DFT results

PET-OMAD-S+D3(BJ) (machine-learned potential) predicts that a V$_{Ga}$ (q = 0) center (site 2 of 2) in Ga$_{2}$InSb$_{3}$ (space group P3m1) (24-atom cell, chemical potentials of the pure elements) has an energy of formation of 2.0 eV.
PBE predicts that an In$_{Ga}$ (q = 0) center in a sheet of GaInSe$_{2}$ (32-atom cell, chemical potentials of the pure elements) has an energy of formation of 0.1 eV.
PBE gives a V$_{S}$ (q = 0) center (3-fold site) in a sheet of Sb$_{4}$S$_{3}$Te$_{3}$ (20-atom cell, chemical potentials of the pure elements) an energy of formation of 1.0 eV.
PBE gives a neutral Ti-on-Sr antisite in Sr2TiSnO6 (space group I4/m) (30-atom cell, from the pure elements) an energy of formation of 2.0 eV.
PET-OMat-S (machine-learned potential) gives a neutral V vacancy in VMoB4 (space group Pmmm) (24-atom cell, from the pure elements) an energy of formation of 1.8 eV.
PBE predicts that a V$_{Ni}$ (q = 0) center in Ni$_{2}$ScSi$_{2}$ (space group I4/mmm) (25-atom cell, chemical potentials of the pure elements) has an energy of formation of 1.5 eV.
PBE gives a Zn$_{Te}$ (q = 0) center in zinc telluride (space group I$\bar{4}$m2) (biaxially strained by -1% in the (001) plane, supercell of 32 atoms, tellurium-rich) an energy of formation of 4.0 eV.
PBE predicts that a V$_{Ru}$ (q = 0) center (next to 8 Al, 1 Cu and 5 Ru) in Al$_{2}$CuRu (space group Amm2) (24-atom cell, chemical potentials of the pure elements) (remark: doubtful: it includes the strain energy of another functional's geometry) has an energy of formation of 1.6 eV.
PBE+D3(BJ) predicts that a neutral S vacancy (site 1 of 6) in InSb3S6 (space group Cm) (30-atom cell, from the pure elements) has an energy of formation of 1.5 eV.
r2SCAN gives a V$_{O}$ (q = 0) center (next to 2 Nb) in 1:2 ordered perovskite barium magnesium niobate (30-atom cell, chemical potentials of the pure elements) an energy of formation of 6.6 eV.
LDA predicts that a V$_{S}$ (q = 0) center (next to 3 Mo) in NbMoS$_{2}$Se$_{2}$ (space group P3m1) (24-atom cell, chemical potentials of the pure elements) (remark: doubtful: it includes the strain energy of another functional's geometry) has an energy of formation of 4.1 eV.
SevenNet-0 (machine-learned potential) gives a V$_{Ge}$ (q = 0) center (site 1 of 5) in Sn$_{2}$Ge$_{5}$Si (space group P3m1) (-2.4% biaxial (0001) strain, 32-atom supercell, elemental reference states) an energy of formation of 0.3 eV.